{"formula": "K3PbCd2F9", "sg": "P-3m1", "xc": "r2SCAN", "formation energy [eV/atom]": -2.66}
{"formula": "C16H16O4S", "sg": "P-1", "xc": "r2SCAN+rVV10", "formation energy [eV/atom]": -0.22}
{"formula": "Zn4Ga", "sg": "R-3m", "xc": "r2SCAN", "formation energy [eV/atom]": 0.06}
{"formula": "C12H14N2O4SZn", "sg": "P-1", "xc": "r2SCAN+rVV10", "formation energy [eV/atom]": -0.34}
{"formula": "Tl3Y2BiSe6", "sg": "C2/m", "xc": "r2SCAN+rVV10", "formation energy [eV/atom]": -1.24}
{"formula": "TaPd2Pt", "sg": "I4/mmm", "xc": "r2SCAN", "formation energy [eV/atom]": -0.59}
{"formula": "YbRh(CO3)2", "sg": "P-1", "xc": "r2SCAN", "formation energy [eV/atom]": -1.71}
{"formula": "CeAu2Cd", "sg": "Fm-3m", "xc": "r2SCAN", "formation energy [eV/atom]": -0.66}
{"formula": "Pb2CuCl6", "sg": "P21/c", "xc": "r2SCAN+rVV10", "formation energy [eV/atom]": -1.23}
{"formula": "NaSr2InCl6", "sg": "R3", "xc": "r2SCAN+rVV10", "formation energy [eV/atom]": -2.31}
{"formula": "Ca11Ga7", "sg": "Fm-3m", "xc": "r2SCAN", "formation energy [eV/atom]": -0.44}
{"formula": "AgNi2RuO6", "sg": "R3", "xc": "r2SCAN+U", "formation energy [eV/atom]": -0.92}
{"formula": "CsAg2MoCl8", "sg": "P-1", "xc": "r2SCAN+U+rVV10", "formation energy [eV/atom]": -1.07}
{"formula": "LaY5Al4", "sg": "P4/mmm", "xc": "r2SCAN", "formation energy [eV/atom]": -0.35}
{"formula": "Ca(NH3)2Cl2", "sg": "Imma", "xc": "r2SCAN+rVV10", "formation energy [eV/atom]": -1.08, "experimental value": "Ca(NH3)2Cl2 (phase not stated): formation enthalpy = -1022 kJ/mol (single crystal)"}
{"formula": "Ir3Te4Se2", "sg": "C2/m", "xc": "r2SCAN", "formation energy [eV/atom]": -0.37}
{"formula": "K2PbNpCl8", "sg": "P2/m", "xc": "r2SCAN+rVV10", "formation energy [eV/atom]": -2.03}
{"formula": "IrNb3(PO4)6", "sg": "R3", "xc": "r2SCAN", "formation energy [eV/atom]": -2.43}
{"formula": "TmNi2SbO6", "sg": "R3", "xc": "r2SCAN+U", "formation energy [eV/atom]": -2.13}
{"formula": "Ba3ZnGa2", "sg": "Cmmm", "xc": "r2SCAN", "formation energy [eV/atom]": -0.29}
{"formula": "MnPdAs", "sg": "P21/m", "xc": "r2SCAN", "formation energy [eV/atom]": -0.34}
{"formula": "YMg8Zn4", "sg": "I4/mmm", "xc": "r2SCAN", "formation energy [eV/atom]": -0.14}
{"formula": "Fe15Ge8O36", "sg": "P-1", "xc": "r2SCAN+U", "formation energy [eV/atom]": -1.75}
{"formula": "Y2RhPtAl4", "sg": "Amm2", "xc": "r2SCAN", "formation energy [eV/atom]": -0.98}
{"formula": "YCu2Te3", "sg": "C2/m", "xc": "r2SCAN+rVV10", "formation energy [eV/atom]": -0.69}
{"formula": "Ba3Sr4Ca", "sg": "Immm", "xc": "r2SCAN", "formation energy [eV/atom]": -0.01}
{"formula": "Rb3Ac(BO3)2", "sg": "P-3m1", "xc": "r2SCAN", "formation energy [eV/atom]": -2.61}
{"formula": "CmSeI", "sg": "Pmmn", "xc": "r2SCAN+rVV10", "formation energy [eV/atom]": -1.81}
{"formula": "MnPtSbO6", "sg": "C2/c", "xc": "r2SCAN+U", "formation energy [eV/atom]": -1.38}
{"formula": "Sc3Au4Zn2", "sg": "Amm2", "xc": "r2SCAN", "formation energy [eV/atom]": -0.71}
{"formula": "SrMgIn6", "sg": "Amm2", "xc": "r2SCAN", "formation energy [eV/atom]": -0.21}
{"formula": "AgCuPuO5", "sg": "C2/c", "xc": "r2SCAN+U", "formation energy [eV/atom]": -1.52}